1. Mg$_5$ZnO$_6$ (C2/m, monoclinic), (100) surface, d$_{slab}$ = 12.7 Å: rigid-ion Morse (force field) surface energy 1.10 J m-2
2. FeNi$_2$ (I4/mmm, tetragonal), (100) surface, d$_{slab}$ = 5.0 Å: DFT (PBE) surface energy 2.38 J m-2